Crystal & Space group & System & Theory & Remark & Result \\
\hline
silicon & Fd-3m, No. 227 & Fe on Si's site at the 30° Shockley partial, Burgers vector 1/6⟨112⟩, line along ⟨110⟩, glide plane (111), core structure: glide set, with its core atoms paired along the line, one defect per 15.4 Å of line & r²SCAN & not checked against measurements & ε(0/-1) − E$_{VBM}$,bulk at the core 0.37 eV; bulk defect level (+1/0) above E$_v$ 0.07 eV; bulk defect level (0/-1) above E$_v$ 0.34 eV \\
SiC & P63mc & O on C's site at the C core of the basal 90° Shockley partial, 4H polytype, Burgers vector 1/3⟨1-100⟩, line along ⟨11-20⟩, glide plane (0001), core structure: glide set, with the double-period reconstruction, one defect per 12.3 Å of line & r²SCAN & not checked against measurements & ε(0/-1) − E$_{VBM}$,bulk at the core 2.23 eV; bulk defect level (+2/+1) above E$_v$ 1.70 eV; bulk defect level (+1/0) above E$_v$ 1.97 eV \\
GaAs & F-43m & S on As's site at the Ga core of the perfect 60° dislocation, Burgers vector 1/2⟨110⟩, line along ⟨110⟩, glide plane (111), core structure: glide set, with a 5/7 ring and a single period, one defect per 16.0 Å of line & HSE06 on r2SCAN geometries & not checked against measurements; includes the potential of a charged line, which depends on the cell & ε(+1/-1) − E$_{VBM}$,bulk at the core 0.79 eV \\